C8H20Cu3N2O14P4 (No. 2) was studied in r²SCAN+rVV10, where its G-modulus equals 16.8 GPa, its E equals 43.5 GPa, its Poisson coefficient equals 0.30, its crystal density equals 2.41 g cm⁻³, its bulk modulus (K) equals 31.2 GPa and its universal anisotropy index (5G_V/GR + KV/KR − 6) equals 2.8.

C6H12CuN6O10 (No. 2) was studied in r²SCAN+U+rVV10, where its μ_Cu equals 0.74 μB.

TaFeSr2O6 (No. 225) was studied in r2SCAN meta-GGA, where its site-averaged Fe spin moment (incl. induced contributions) equals 4.95 μB.

VB3 (R-3m) was studied in r2SCAN meta-GGA, where its interband part of Im ε(ω) at a photon energy of 0.5 eV equals 73, its interband part of Im ε(ω) at a photon energy of 0.75 eV equals 51, its interband part of Im ε(ω) at a photon energy of 1 eV equals 40, its interband part of Im ε(ω) at a photon energy of 1.25 eV equals 37, its interband part of Im ε(ω) at a photon energy of 1.5 eV equals 36 and its interband part of Im ε(ω) at a photon energy of 2 eV equals 14.